CdMg2ZnTe4 in Pmm2, No. 25 by PBEsol -> calculated VBM–CBM gap 1.45 eV
PbAt2 in P63mc, sheet, 4 layers by SCAN -> calculated VBM–CBM gap 1.86 eV
Mg4Ag4BiSb3 in I4mm by HSE06 -> calculated VBM–CBM gap 0.00 eV
Sc2SiO5 in I41/amd, No. 141 by LDA -> calculated VBM–CBM gap 2.50 eV
(010)-oriented Ag2SnTe3 surface in Fdd2, No. 43, 20.3 Å thick film by HSE06 -> calculated VBM–CBM gap 0.71 eV [observed: bulk Ag2SnTe3 (phase not stated): band gap 0.08 eV (thermal gap, transport)]
(110)-oriented AuAl surface in I4/mcm, No. 140, 12.3 Å thick film by HSE06 -> calculated VBM–CBM gap 0.00 eV [observed: bulk AuAl (phase not stated): band gap 0 eV (metallic, no gap)]
(0001)-oriented Ta2Mo3 surface in R-3m, No. 166, 4.6 Å thick film by r2SCAN+SOC -> calculated VBM–CBM gap 0.00 eV
Mg2Ge2SbAs3 in C2, No. 5 by LC-ωPBE -> calculated VBM–CBM gap 5.39 eV
RbCeS2 in R-3m by PBEsol -> calculated VBM–CBM gap 0.00 eV
Zr4GeC2As, (11-20) film, about 8 Å thick by optB88-vdW -> calculated VBM–CBM gap 0.00 eV
(100)-oriented HfMoN2 surface in Pnma, No. 62, 10.9 Å thick film by HSE06 -> calculated VBM–CBM gap 0.00 eV
(100)-oriented InAlAsSb surface in Pmn21, No. 31, 10.8 Å thick film by SG4 -> calculated VBM–CBM gap 1.08 eV
Be2Zn2TeSe3 in Pm by DD-r2SCANH -> calculated VBM–CBM gap 2.77 eV
K2MnF5 in P4/mmm, No. 123 by r2SCAN (remark: not the ground state) -> calculated VBM–CBM gap 0.44 eV
(11-20)-oriented ordered Sn0.8Ge0.2Te surface in R-3m, No. 166, 4.4 Å thick film by LDA -> calculated VBM–CBM gap 0.50 eV
CsFe2Se3 in Cmcm, (110) surface, 14.8 Å film by HSE06 -> calculated VBM–CBM gap 0.00 eV